Compound & Space group & Case & Functional & Magnetic-ion character at the poorer band edge in DMFT, set to 0 if gapless or if a wide band determines the gap [%] \\
\hline
NaBiCu₂F₈ & #97 & double counting: following, bands: r2scan, kelvin: 600 & r²SCAN+DMFT at 600 K & 58 \\